- 3C-SiC in F-43m, Mo on Si's site, 3C polytype, charge +1, spin 1/2, about D2d symmetry, nucleus: Si with 4 C at 1.87 to 1.90 Å, 3.13 Å from the atom with the most spin, mean of 8 alike: DD-PBE0 on HSE06 geometries (remark: the isotropic part lacks core polarization) isotropic hyperfine constant a(²⁹Si) -38.5 MHz, silicon-29 dipolar hyperfine coupling constant (A∥ − A_iso)/2 -2.79 MHz